Compound & Space group & Theory & Result \\
\hline
orthorhombic CaZrO3 & Pnma & the study of doping limits (r2SCAN, against HSE06's band edges) & n-type Fermi-level pinning position below the conduction band edge 0.23 eV; p-type Fermi-level pinning energy above the valence-band maximum 1.75 eV; min(n-type doping limit below CBM, p-type doping limit above VBM) 0.23 eV \\
MgSnAsP & I212121 & the study of doping limits (r2SCAN, against HSE06's band edges) & n-type Fermi-level pinning position below the conduction band edge -0.071 eV; p-type Fermi-level pinning energy above the valence-band maximum 0.54 eV \\
Ga2SiTe & I-42d & the study of doping limits (r2SCAN+rVV10, against HSE06's band edges) & n-type Fermi-level pinning position below the conduction band edge 0.48 eV; p-type Fermi-level pinning energy above the valence-band maximum 0.05 eV; higher of the two doping limits, each measured into the gap from its band edge 0.48 eV \\
Pb$_{5}$Zr$_{2}$Ti$_{3}$O$_{15}$ & Pmm2, #25 & the study of doping limits (r2SCAN, against HSE06's band edges) & n-type Fermi-level pinning position below the conduction band edge 1.07 eV; p-type Fermi-level pinning energy above the valence-band maximum 0.80 eV \\
Mg$_{4}$SiS$_{6}$ & Cc, #9 & the study of doping limits (r2SCAN, against HSE06's band edges) & n-type Fermi-level pinning position below the conduction band edge 0.802 eV \\
ordered CdSe$_{0.5}$S$_{0.5}$ & P3m1, #156 & the study of doping limits (r2SCAN+rVV10, against HSE06's band edges) & n-type Fermi-level pinning position below the conduction band edge -0.79 eV; p-type Fermi-level pinning energy above the valence-band maximum -0.23 eV \\
CuSbS & Pnma & the study of doping limits (r2SCAN, against HSE06's band edges) & n-type Fermi-level pinning position below the conduction band edge -0.06 eV; p-type Fermi-level pinning energy above the valence-band maximum -0.79 eV; higher of the two doping limits, each measured into the gap from its band edge -0.06 eV \\
ZrCuSiAs-type LaZnAsO & P4/nmm, #129 & the study of doping limits (r2SCAN, against HSE06's band edges) & n-type Fermi-level pinning position below the conduction band edge 0.21 eV; p-type Fermi-level pinning energy above the valence-band maximum -0.82 eV \\